First-principles data

bare Mo(110), Mo(CO)6 adsorbed on a full inhibitor layer of 3-hexyne (bound by hexyne → C6H9* + ½ H2; 3.3 per nm²), less one molecule per cell,, 1.54 nm² cell; transition-state theory on optB88-vdW//r²SCAN+rVV10 (remark: not checked against measurements; with estimated vibrations); common logarithm of k_des in s⁻¹ for the molecularly adsorbed species leaving intact at 150 °C: 12.3
clean (110) surface of tungsten, H2O adsorbed on a full inhibitor layer of butanoic acid (bound by nPrCOOH → C4H7O* + O* + ½ H2; 4.0 per nm²), A = 1.48 nm² per cell; transition-state theory on rev-vdW-DF2//r²SCAN+rVV10 (remark: r2SCAN+rVV10 missed its lab check on layers' densities and losses); common logarithm of k_des in s⁻¹ for the molecularly adsorbed species leaving intact at 150 °C: 12.9
methylated amorphous SiO2 (a model of SiOCH), with 2.8 Si-CH3 and 1.4 OH per nm², carrying the product of O-H* + Mo(cht)(CO)3 → O-Mo(CO)3(cht·H)*, H2 adsorbed, A = 1.45 nm² per cell; transition-state theory on HSE06-D3(BJ)//r²SCAN+rVV10 (remark: not checked against measurements; one patch of a glass that a learned potential made; the precursor's own reaction is doubtful; the slab may have a lower form); common logarithm of k_des in s⁻¹ for the molecularly adsorbed species leaving intact at 150 °C: 12.8; common logarithm of k_des in s⁻¹ for the molecularly adsorbed species leaving intact at 250 °C: 12.9; common logarithm of k_des in s⁻¹ for the molecularly adsorbed species leaving intact at 350 °C: 12.9; common logarithm of k_des in s⁻¹ for the molecularly adsorbed species leaving intact at 450 °C: 12.8
clean TiN(100), tris(methylcyclopentadienyl)yttrium adsorbed on a full inhibitor layer of aniline (bound by aniline → C6H6N* + ½ H2; 4.5 per nm²), A = 1.78 nm² per cell; transition-state theory on r²SCAN+rVV10 (remark: not checked against measurements; with estimated vibrations); common logarithm of k_des in s⁻¹ for the molecularly adsorbed species leaving intact at 150 °C: 12.9
OH-terminated amorphous HfO2 (6.7 OH nm⁻²), tetrakis(dimethylamido)hafnium adsorbed on a full inhibitor layer of phenylphosphonic acid (bound by PhPO3H2 + OH* → PC6H5O3* + H* + H2O; 3.3 per nm²), less one molecule per cell,, A = 1.19 nm² per cell; transition-state theory on rev-vdW-DF2//r²SCAN+rVV10 (remark: not checked against measurements; one patch of a glass that a learned potential made; with estimated vibrations); common logarithm of k_des in s⁻¹ for the molecularly adsorbed species leaving intact at 150 °C: 11.6
bare Ru(0001), tricarbonyl(trimethylenemethane)ruthenium adsorbed on a full inhibitor layer of hexafluoroacetylacetone (enol) (bound by Hhfac → C5HO2F6* + ½ H2; 2.5 per nm²), 1.57 nm² cell; transition-state theory on optB88-vdW//r²SCAN+rVV10 (remark: not checked against measurements; with estimated vibrations); common logarithm of k_des in s⁻¹ for the molecularly adsorbed species leaving intact at 150 °C: 11.9; common logarithm of k_des in s⁻¹ for the molecularly adsorbed species leaving intact at 250 °C: 13.0
clean (111) surface of copper, tetrakis(dimethylamido)hafnium adsorbed on a full inhibitor layer of butanoic acid (bound by nPrCOOH → C4H7O2* + ½ H2; 6.1 per nm²), less one molecule per cell,, A = 1.48 nm² per cell; transition-state theory on optB88-vdW//r²SCAN+rVV10 (remark: not checked against measurements; with estimated vibrations); common logarithm of k_des in s⁻¹ for the molecularly adsorbed species leaving intact at 150 °C: 10.8; common logarithm of k_des in s⁻¹ for the molecularly adsorbed species leaving intact at 250 °C: 12.4
a-Si3N4 slab terminated by NH2 (4.3 nm⁻²) and NH (4.3 nm⁻²), tetrakis(dimethylamido)hafnium adsorbed on a full inhibitor layer of benzoic acid (bound by PhCOOH + NH2* → C7H5O2* + NH3; 4.3 per nm²), less one molecule per cell,, A = 1.16 nm² per cell; transition-state theory on ωB97M-V//r²SCAN+rVV10 (remark: not checked against measurements; one patch of a glass that a learned potential made; the slab has a lower form; with estimated vibrations); common logarithm of k_des in s⁻¹ for the molecularly adsorbed species leaving intact at 150 °C: 10.6; common logarithm of k_des in s⁻¹ for the molecularly adsorbed species leaving intact at 250 °C: 12.3
Si(100)-(2×1), with one H on each dimer atom, carrying the product of Si-H* + Ru(tmm)(CO)3 → Si-Ru(CO)3(tmm·H)*, H2 adsorbed, A = 1.18 nm² per cell; transition-state theory on rev-vdW-DF2//r²SCAN+rVV10 (remark: not checked against measurements; the precursor's own reaction is doubtful); common logarithm of k_des in s⁻¹ for the molecularly adsorbed species leaving intact at 150 °C: 12.4; common logarithm of k_des in s⁻¹ for the molecularly adsorbed species leaving intact at 250 °C: 12.3; common logarithm of k_des in s⁻¹ for the molecularly adsorbed species leaving intact at 350 °C: 12.2; common logarithm of k_des in s⁻¹ for the molecularly adsorbed species leaving intact at 450 °C: 12.1
OH-terminated amorphous Al2O3 (7.2 OH nm⁻²), MoO2Cl2 adsorbed on a full inhibitor layer of (dimethylamino)dimethyl(3,3,3-trifluoropropyl)silane (bound by SiMe2(C2H4CF3)(NMe2) + H* → SiC5H10F3* + C2H7N; 1.8 per nm²), A = 1.11 nm² per cell; transition-state theory on HSE06-D3(BJ)//r²SCAN+rVV10 (remark: not checked against measurements; one patch of a glass that a learned potential made; the slab has a lower form; with estimated vibrations); common logarithm of k_des in s⁻¹ for the molecularly adsorbed species leaving intact at 250 °C: 13.0
Si0.5Ge0.5(100)-(2×1) with the dangling bond of each dimer atom saturated by one H, SiH3Cl adsorbed, A = 1.22 nm² per cell; transition-state theory on HSE06-D3(BJ)//r²SCAN+rVV10 (remark: not checked against measurements; one random arrangement of the alloy); common logarithm of k_des in s⁻¹ for the molecularly adsorbed species leaving intact at 150 °C: 11.7; common logarithm of k_des in s⁻¹ for the molecularly adsorbed species leaving intact at 250 °C: 12.3; common logarithm of k_des in s⁻¹ for the molecularly adsorbed species leaving intact at 350 °C: 12.8; common logarithm of k_des in s⁻¹ for the molecularly adsorbed species leaving intact at 450 °C: 13.1